[GGA-PBE] Ti3CN2 in P-3m1, no. 164, +0.5% biaxial strain in the (0001) plane: density of states within about 0.2 eV of the Fermi level = 0.397 states/eV per atom, energy relative to the unstrained cell = 0.823 meV/atom, mean in-plane stress, positive in tension = 2.820 GPa
[GGA-PBE] BaCaLuAsO6 in P4_2/mmc, no. 131, +2% biaxial strain in the (001) plane, other dimensions held: computed smallest direct gap = 2.661 eV